At the r²SCAN level, Cs2SnAs2O6 (P-3m1, #164) (absolute temperature 600 K) shows a median vg (heat carriers, highest-κ direction) of 1.9 km/s and a median τ of heat-carrying phonons along the κ_max direction of 1.3 ps.